Computed values

[DFT (r2SCAN)] GaB4P4Sb (space group I-4): reciprocal of the direction-averaged inverse hole effective mass = 0.331 m0
[DFT (r2SCAN)] Cu6As2O6SeS (space group R3): volumetric mass density = 4.341 g/cc, nearest-neighbor distance averaged over all atoms = 1.828 Å, a-axis length = 7.703 Å, c = 16.49 Å, Cu-site bond distance averaged over the first neighbor shell = 2.095 Å
[DFT (r2SCAN)] CdMg4S2Te3 (space group Cm): conduction-band effective mass = 0.23 m0
[DFT (LDA)] Lu6Pb3O2 (space group I4/mmm): c33 = 164.1 GPa, c44 = 34.65 GPa, ν_H = 0.286, polycrystalline longitudinal sound velocity = 3.541 km/s, polycrystalline transverse sound velocity = 1.940 km/s, elastic Debye temperature θ_D = 231.0 K